SCAN+rVV10 predicts that neutral V_P (site 1 of 2) in Al5P2AsSb2 [Cm, no. 8] (30-atom cell, chemical potentials of the pure elements) (remark: doubtful: it includes the strain energy of another functional's geometry) has a defect formation energy of 4.03 eV.
DFT (PBEsol) predicts that a neutral Fe-on-Rh antisite in Ca3RhFeO6 [R-3c] (44-atom cell, from the pure elements) has a defect formation energy of -1.27 eV.
WC gives neutral Ta_In in InTaO4 (indium tantalate) [Pnc2, no. 30] (24-atom cell, chemical potentials of the pure elements) (remark: doubtful: it includes the strain energy of another functional's geometry) a defect formation energy of -1.19 eV.
PET-OMat-S (machine-learned potential) gives neutral V_Zn (site 5 of 5) in CdZn5Te6 [P3m1, no. 156] (36-atom cell, chemical potentials of the pure elements) a defect formation energy of 2.12 eV.
r2SCAN+D3(BJ) predicts that neutral Ta_Ca in CaTa2O6 (calcium metatantalate) [C2/m, no. 12] (36-atom cell, chemical potentials of the pure elements) has a defect formation energy of 6.13 eV.
SOGGA gives neutral V_As (site 1 of 4) in Al3As2Sb [P1, no. 1] (24-atom cell, chemical potentials of the pure elements) a defect formation energy of 3.39 eV.
hybrid DFT (HSE06) predicts that neutral V_N (site 1 of 5) in In8N5As3 [P3m1, no. 156] (48-atom cell, chemical potentials of the pure elements) (remark: doubtful: it includes the strain energy of another functional's geometry) has a defect formation energy of 0.39 eV.
DFT (LDA) gives neutral V_Cs in CsRbMg2Sb2 [P4mm, no. 99] (24-atom cell, chemical potentials of the pure elements) (remark: doubtful: it includes the strain energy of another functional's geometry) a defect formation energy of 2.14 eV.
DFT (r2SCAN) gives a neutral Mo vacancy in α-MoB2 [P6/mmm] (24-atom cell, Mo-rich) a defect formation energy of -0.10 eV.
PET-MAD-S 1.6 (machine-learned potential) gives a neutral Tl vacancy (site 2 of 2) in FrTl3I4 [Cmmm] (32-atom cell, from the pure elements) a defect formation energy of 0.39 eV.
r2SCAN+D3(BJ) predicts that neutral V_Be (site 1 of 2) in Be2Cd2Zn3S7 [Cm, no. 8] (42-atom cell, chemical potentials of the pure elements) has a defect formation energy of 4.77 eV.
BEEF-vdW gives neutral V_Cu (next to 4 Au and 8 Cu) in AuCu4 [Immm, no. 71] (35-atom supercell, Cu-rich conditions) (remark: doubtful: it includes the strain energy of another functional's geometry) a defect formation energy of 0.44 eV.
DFT (r2SCAN) gives neutral V_Ge (site 3 of 4) in Ge2Si3 [Cm, no. 8] (30-atom supercell, Ge-rich conditions) a defect formation energy of 3.83 eV.
PET-OMat-S (machine-learned potential) gives neutral V_Ti in Ti4Nb4Rh [I4/mmm, no. 139] (27-atom cell, chemical potentials of the pure elements) a defect formation energy of 2.51 eV.
r2SCAN+rVV10 predicts that neutral Pd_Al in Y3PdNiCuAl3 [P3, no. 143] (27-atom cell, chemical potentials of the pure elements) has a defect formation energy of 0.00 eV.
hybrid DFT (HSE06) predicts that neutral V_Mo in TiNbMo2N4 [P-6m2, no. 187] (32-atom cell, chemical potentials of the pure elements) (remark: doubtful: it includes the strain energy of another functional's geometry) has a defect formation energy of 2.19 eV.
hybrid DFT (HSE06) gives neutral V_Ta (site 3 of 4) in Ta15Ru [Pm-3m, no. 221] (32-atom supercell, Ru-rich conditions) (remark: doubtful: it includes the strain energy of another functional's geometry) a defect formation energy of 3.49 eV.
DFT (r2SCAN) predicts that a neutral N interstitial in VW3CN3 [P3m1] (32-atom cell, from the pure elements) has a defect formation energy of 3.44 eV.
DFT (r2SCAN) gives neutral H_i in VPt14Ni [P4/mmm, no. 123] (32-atom cell, chemical potentials of the pure elements) a defect formation energy of 0.55 eV.
DFT (r2SCAN) predicts that neutral V_Mo (site 3 of 3) in W4Mo3CrC8 [Amm2, no. 38] (32-atom cell, chemical potentials of the pure elements) has a defect formation energy of 6.00 eV.
SevenNet-0+D3(BJ) (machine-learned potential) gives a neutral Al interstitial in MgAl4O7 [C2/c] (48-atom cell, from the pure elements) a defect formation energy of 3.76 eV.
hybrid DFT (HSE06) predicts that neutral S_Pb (site 6 of 6) in Pb3S2Se [Cm, no. 8] (36-atom cell, chemical potentials of the pure elements) (remark: doubtful: it includes the strain energy of another functional's geometry) has a defect formation energy of 2.16 eV.
GAM gives neutral Pd_Sb (site 2 of 2) in Pd12InSb3 [P4/mmm, no. 123] (32-atom cell, chemical potentials of the pure elements) (remark: doubtful: it includes the strain energy of another functional's geometry) a defect formation energy of 1.62 eV.
hybrid DFT (HSE06) gives neutral V_Hf in Hf2RuSi2 [P4/mbm, no. 127] (30-atom cell, chemical potentials of the pure elements) (remark: doubtful: it includes the strain energy of another functional's geometry) a defect formation energy of 4.30 eV.